First-principles data

OH-terminated amorphous HfO₂ (6.7 OH nm⁻²), reaction O-H* + Zr(NMe2)4 → O-Zr(NMe2)3* + HNMe2 (Zr(NMe2)4 = tetrakis(dimethylamido)zirconium), simulation cell cross-section 1.19 nm² | rev-vdW-DF2//r2SCAN+rVV10 (remark: not checked against measurements; one patch of a glass that a learned potential made) | energy change of reaction from isolated reactants to adsorbed products -1.87 eV | reaction energy between isolated reactants and isolated products -0.85 eV | reaction energy including product desorption, relative to the separated reactants, with the surface annealed -1.81 eV | by-product desorption energy 1.01 eV
amorphous multicomponent oxide with In, Ga and Zn cations in a mole ratio of 4:2:3, O atom (neighbours In at 2.05 Å (which has 4 O), In at 2.07 Å (6 O), In at 2.10 Å (5 O); 2.6 Å from the defect) at an O vacancy (charge 0; the missing O was bonded to 1 In, 1 Ga and 1 Zn; nearest metals Ga at 1.5 Å, Zn at 1.6 Å, In at 2.1 Å, In at 3.2 Å and In at 3.4 Å) | r2SCAN ΔSCF (remark: not checked against measurements; a learned potential made the glass) | E_B(O 1s) − ⟨E_B(O 1s, defect-free film)⟩ -0.06 eV
gaseous RuF2(OH)⁺, triplet, cation of: difluoro(hydroxo)ruthenium | ωB97X-D3(BJ) | center-to-ligand Ru-F separation 1.759 Å | Ru-O internuclear distance 1.768 Å | F-Ru-F bond angle 134 degrees | angle F-Ru-O 113 degrees
melt-quenched amorphous InGaZnO₄ (quench rate 270 K/ps), O atom (bonded to 1 In, 1 Ga and 1 Zn at 1.83 to 2.04 Å), undefected host, quenched structure no. 3 | r2SCAN with semicore states (remark: such values missed their lab check; a learned potential made the glass) | ¹⁷O NMR quadrupolar coupling parameter C_Q 6.00 MHz
amorphous Al2O3 with 7.2 OH per nm², MoO2Cl2 adsorbed on a full inhibitor layer of dichlorodimethylsilane (bound by SiMe2Cl2 + H* → SiC2H6Cl* + HCl; 3.6 per nm²), less one molecule per cell,, 1.11 nm² cell | r2SCAN+rVV10 (remark: one patch of a glass that a learned potential made; the slab has a lower form) | nearest-neighbour distance from the molecule's O to surface H 1.88 Å | height of the precursor Mo atom above the topmost heavy atom of the undisturbed layer -1.0 Å | Bader charge of the adsorbate -0.03 e
cyclo[C(CH3)CH2CH2CH2CH2] adsorbed on Pt(111) | optB88-vdW//rev-vdW-DF2 (remark: the same calculation in rev-vdW-DF2 missed its lab check) | E_f (vs. CH₄(g), H₂(g)) 3.59 eV
Al₀.₆₇Sc₀.₃₃N (wurtzite), B content 16.7% of cation sites, stress-free, single Al₂₄Sc₁₆B₈N₄₈ special quasirandom structure, lowest-barrier path found without constraints for polarization reversal in 48 formula units | HSE06 on r2SCAN+rVV10 geometries (remark: not checked against measurements) | polarization switching barrier 59.0 meV per formula unit
gas-phase ion-pair formation e⁻ + GeMe(NH2)3 → Ge(NH2)3⁺ + CH3⁻ + e⁻ | CCSD(T)//ωB97X-D3(BJ) (remark: not checked against measurements) | thermochemical reaction threshold ΔE(0 K) 9.36 eV
an In vacancy with added H near the interface of amorphous Al2O3 on bixbyite In2O3(001), 3.7 Å into the bixbyite In2O3 from interface 1 | r²SCAN (remark: one site in one model; this method missed its lab check) | r(O-H) at charge +1 0.971 Å | harmonic O-H bond-stretching frequency, q = +1 3676 1/cm | O-H stretch wavenumber with anharmonic correction, charge +1 3503 1/cm | O-D stretch frequency in the harmonic approximation, charge state +1 2676 1/cm | O-D local vibrational mode (LVM) frequency with anharmonic correction, charge state +1 2584 1/cm
4H-SiC(0001) with a monolayer of OH (one on each top Si site), surface O atom (bonded to Si, and to Si of the adsorbate; 0.1 Å above the adsorbate-free surface's top heavy atom) beside the adsorbed product of the step O-H* + SiMe3(NMe2) → O-SiMe3* + HNMe2, surface concentration Γ = 1.02 nm⁻² | HSE06 ΔSCF on r2SCAN+rVV10 geometries (remark: its lab check passed, but had no case like this; an idealized termination; the product may have lower forms) | binding energy E_b of the oxygen 1s level with respect to the vacuum level of the surface without adsorbates (calibrated to one measured line) 536.14 eV
amorphous In-Ga-Zn oxide (In:Ga:Zn = 1:3:2), O atom (bonded to 1 In, 1 Ga and 2 Zn; 2.46 Å from the defect) at an O vacancy holding one H (charge +1; as H on metal; the missing O was bonded to 3 Ga and 1 Zn; nearest metals Ga at 1.8 Å, Ga at 2.2 Å, Ga at 2.3 Å, Zn at 2.3 Å and Ga at 2.9 Å) | r²SCAN (remark: such values missed their lab check; a learned potential made the glass; the sign means little, as η is near 1) | ¹⁷O NMR quadrupolar coupling parameter C_Q -1.95 MHz | asymmetry η_Q of the quadrupole coupling tensor 1
OH-terminated amorphous SiO₂ (4.1 OH nm⁻²), TiCl4 adsorbed on a full inhibitor layer of acetic acid (bound by AcOH + OH* → C2H3O2* + H2O; 3.4 per nm²), less one molecule per cell,, supercell area 1.45 nm², p_gas = 10 Pa | transition-state theory on ωB97M-V//r2SCAN+rVV10 (remark: not checked against measurements; one patch of a glass that a learned potential made; the slab has a lower form; with estimated vibrations) | log10(equilibrium coverage) of the molecularly adsorbed species at 250 °C, as a fraction of sites and with reactions neglected -4.2
interstitial H in amorphous In-Ga-Zn-O with an In:Ga:Zn atomic ratio of 3:1:1, 168-atom cell, configuration 2 | HISS (remark: a learned potential made the glass; the activation energy is too high, to judge by measurements; the highest saddle's energy is only estimated) | long-range migration enthalpy E_m from the ground-state site, q = +1 1.57 eV
4H-SiC (P63mc) with Al on 2.08% of the C sites (1.0×10²¹ cm⁻³), periodic array of neutral dopants, site beside 4 Si (hexagonal), at the undoped r2SCAN lattice, site symmetry 3m, no spin-orbit coupling | TASK on r2SCAN geometries (remark: not checked against measurements; another form is close in energy, and other methods may prefer it; the valence band edge is ill-defined) | calculated mean energy of the lowest minority-spin impurity band in the gap (above the valence band edge) 0.97 eV | calculated bottom of the lowest minority-spin impurity band in the gap (above the valence band edge) 0.94 eV | calculated top of the lowest minority-spin impurity band in the gap (above the valence band edge) 0.98 eV | filling fraction of the lowest-lying minority-spin impurity band within the gap 100 % | share on Al of the lowest minority-spin impurity band in the gap 19 % | projection of the lowest minority-spin in-gap impurity band onto the atoms adjacent to Al 31 %
hafnium zirconate (HfZrO₄) in No. 7, nearest-neighbor Al(Zr)–Al(Zr) pair, polar orthorhombic, layer-by-layer Hf/Zr ordering on (001), defect charge -2 | r²SCAN | average partial charge from Bader analysis of 2 oxygen atoms 2.8 Å away from the defect center -1.44 e | Bader effective charge of an individual O atom at a distance of 2.9 Å from the defect center -1.42 e | Bader effective charge of an individual O atom at a distance of 3.2 Å from the defect center -1.42 e | Bader effective charge of an individual Hf atom at a distance of 3.4 Å from the defect center 2.65 e | Bader effective charge of an individual O atom at a distance of 3.5 Å from the defect center -1.31 e | average partial charge from Bader analysis of 2 oxygen atoms 3.7 Å away from the defect center -1.40 e
H₂S on clean β-Ga₂O₃(010), coverage 0.73 × 10¹⁴ cm⁻², molecular state | r2SCAN+rVV10 (remark: the surface is metastable, as it has a lower form; at best metastable, as a reacted form is lower in r2SCAN+rVV10) | q_ads (Bader, net) 0.14 e | shift in the local vacuum level above the surface upon adsorption -0.16 eV
NH3 adsorbed on AlN(0001), with NH2 on three in four of the top Al atoms and NH3 on the rest, coverage 1.00 per nm², intact | r2SCAN+rVV10 (remark: not checked against measurements; the slab has an unscreened polarization field) | E_ads (negative for stable adsorption) -0.26 eV
gas-phase dissociation Cu(acac)(SMe2) → Cu(SMe2) + acac, acac: acetylacetonato | r2SCAN-D4//ωB97X-D3(BJ) (remark: not checked against measurements) | dissociation energy at 0 K 4.25 eV
GaN (wurtzite), B content 16.7% of cation sites, (0001) film, -2% epitaxial strain, one Ga₄₀B₈N₄₈ SQS supercell | r²SCAN (remark: not checked against measurements) | a-axis length 3.015 Å | c-axis length 5.101 Å
the gas-phase reaction Cu4Cl4 → 4 CuCl | ωB97M(2)//PBE0-D3(BJ) (remark: not checked against measurements) | dissociation enthalpy ΔH_diss at 298 K 822.2 kJ mol⁻¹
gaseous Mo(CO)(PMe3), name: carbonyl(trimethylphosphine)molybdenum | ωB97X-D3(BJ) | center-to-ligand Mo-C separation 1.846 Å | Mo-P internuclear distance 2.345 Å | angle C-Mo-P 80 degrees
In-doped SiGe (F-43m, 7.3×10²⁰ cm⁻³, 3.12% of Ge sites substituted), ordered alloy, neutral dopants in a periodic supercell, undoped r2SCAN lattice parameters, without SOC | r²SCAN (remark: not checked against measurements) | rigid-band E_V − E_F of the undoped host at the same hole density 0.296 eV | DOS at the Fermi level in the rigid-band approximation (undoped host, same hole density) 4e+21 per eV per cm³
CN-covered Si-terminated CoSi₂(111), cell cross-section 1.12 nm^2 | optB88-vdW//rev-vdW-DF2 (remark: not checked against measurements; the surface itself rearranges; at best metastable in rev-vdW-DF2) | adsorbate formation energy, averaged over all adsorbates at 11.7/nm², with respect to CH₄(g), NH₃(g) and H₂(g) 2.84 eV | adsorbate formation energy, averaged over all adsorbates at 13.5/nm², with respect to CH₄(g), NH₃(g) and H₂(g) 3.15 eV
indium gallium oxide (amorphous, 1 In per 5 Ga), Ga atom (neighbours O at 1.91, 1.92, 2.02, 2.09 and 2.25 Å; H at 1.66 Å; nearest metal Ga at 3.02 Å; 1.66 Å from the defect) at interstitial H (charge -1; as H on metal; nearest metals Ga at 1.7 Å, In at 2.3 Å, Ga at 2.5 Å, In at 2.8 Å and In at 3.1 Å) | r²SCAN (remark: such values missed their lab check; a learned potential made the glass; usually not the lowest form at this charge) | nuclear quadrupole coupling constant C_Q of ⁷¹Ga 29.9 MHz | asymmetry η_Q of the quadrupole coupling tensor 0.59